Simulation summary

Task: estimate the DD-RSH-CAM result for SrCa2Te3 (P-3m1, No. 164).
Answer: theoretical band gap 2.71 eV

Task: estimate the HISS result for BeCdSeTe (Pmm2, No. 25).
Answer: theoretical band gap 2.20 eV

Task: estimate the HSE result for TiTa2Ru (Immm, No. 71).
Answer: theoretical band gap 0.00 eV

Task: estimate the LDA result for BaAlAgGe2 (I-4m2, No. 119) (using the BaMgAgGe2 cell parameters).
Answer: theoretical band gap 0.00 eV